Computed values

[HSE06] zinc-blende AlAs (space group F-43m), (110) surface, 8.1 Å film: calculated band gap = 1.87 eV [experiment: bulk AlAs (F-43m): band gap = 2.2 eV (0 K)]
[PBE+D3(BJ)] tantalum diselenide (space group P6₃/mmc): cell parameter a = 3.426 Å, lattice constant c = 12.35 Å, ρ = 8.970 g/cc, average nearest-neighbour interatomic distance = 2.594 Å, average spacing between neighboring layers = 6.173 Å [experiment: a = 3.434, c = 12.692 Å (2H), density = 8.66 g/cm³ (2H)]
[mBJ] LuIn₃Al₄O₁₂ (space group R3): electron effective mass = 0.40 m0
[rev-vdW-DF2] NbWS₄ (space group Cm), 2D sheet, layer count 1: energy of cleavage = 0.44 J/m2
[SevenNet-0 (machine-learned potential)] zinc-blende Sn₀.₅Ge₀.₅, (110) slab, 4.4 Å film with H-terminated surfaces: γ (relative to bulk and molecular H₂) = 0.197 J/m2
[LDA] Ga₂Al₂P₃Cl₃, (100)-oriented slab, thickness ≈ 10 Å, indices referred to the ordered cell: electron affinity (EA) = 4.48 eV
[MACE-MPA-0 (machine-learned potential)] FeCo₂Pt (space group Pmmm), (110) slab, 8.4-Å-thick slab: surface energy σ = 1.79 J/m2
[PBE0@PBE] Rb₂TeSe₄ (space group C2/m): calculated widest gap in the density of states around E_F = 2.330 eV, calculated energy gap between occupied and unoccupied states = 2.330 eV
[PBE] ordered Hf₀.₅Ti₀.₅C (space group R-3m), Hᵢ× center, simulation box of 28 atoms: D(E) averaged from about 0.4 eV below to about 0.4 eV above E_F = 0.162 states/eV per atom
[PBEsol] zinc-blende indium phosphide (space group F-43m), (110) slab, 12.5-Å-thick slab: average nearest-neighbour interatomic distance = 2.526 Å, film thickness (nucleus to nucleus) = 10.87 Å, separation of the closest pair of atoms = 2.511 Å
[HSE06] AlBN2 (space group Pmc21), (010) surface, 20.1 Å film: calculated band gap = 3.13 eV
[PBE] InGaAlP₃ (space group Cm), (010) slab, 8.0-Å-thick slab: electron affinity (EA) = 4.03 eV
[r2SCAN] C54 TiSi2 (space group Fddd), neutral N interstitial, under +2.4% of biaxial strain in the (001) plane, 36-atom cell, Si-rich (remark: doubtful: it includes the strain energy of another functional's geometry): energy of formation = 0.45 eV
[r2SCAN+D3(BJ)] Sb2Se2Te (space group R3m), P substituting for Te, 1 in 7: substitution energy = 0.99 eV
[r2SCAN+D4] InGaN2 (space group P3m1), (11-20) surface, 5.0 Å film (remark: doubtful: it includes the strain energy of another functional's geometry): surface energy σ = 1.76 J/m2
[r2SCAN] Li₂ZnSiGeO₆ (space group P2): hole effective mass m_h* harmonically averaged over directions = 2.914 m0
[r2SCAN+D3(BJ)] VSnSe₄ (space group P2/m): average spacing between neighboring layers = 5.886 Å
[PBEsol] Lu2NbVO8 (space group I-4), neutral Li interstitial, 24-atom cell: calculated widest gap in the density of states around E_F = 2.751 eV, calculated energy gap between occupied and unoccupied states = 0.000 eV
[r2SCAN] GaAl₅N₃As₃ (space group P3m1), Al_As× center (next to 1 Al and 3 Ga), simulation box of 48 atoms: D(E) averaged from about 0.4 eV below to about 0.4 eV above E_F = 0.069 states/eV per atom
[PET-MAD-S 1.6 (machine-learned potential)] vanadium monoboride (space group Fm-3m), (110) slab, 6.1-Å-thick slab: surface energy σ = 3.99 J/m2
[PBE] Li2Zn2GaSb (space group Pm), neutral Ga-on-Sb antisite (next to 6 Li and 5 Zn), 36-atom cell: D(E) averaged from about 0.4 eV below to about 0.4 eV above E_F = 0.241 states/eV per atom
[PBEsol] Na₄CrSO₈ (space group Amm2): atomic volume = 13.1 Å^3/atom
[r2SCAN] ruthenium, (0001)-oriented slab, ca. 13 Å thick, outermost ruthenium exchanged for iron: total magnetic moment per atom = 0.96 μB per atom
[PBE] ordered AlP₀.₅As₀.₂₅Sb₀.₂₅ (space group R3m), (11-20) slab, 4.1-Å-thick slab: valence band maximum below the vacuum level = 5.64 eV